First-principles data

PET-OMat-S (machine-learned potential) run on Al3GaSb4 in P-43m finished: energy of mixing from GaSb and AlSb in the F-43m structure = 1.722 meV/atom
optB88-vdW run on tetragonal GaAlSb2 in No. 115 finished: energy of mixing from GaSb and AlSb in the F-43m structure = 3.512 meV/atom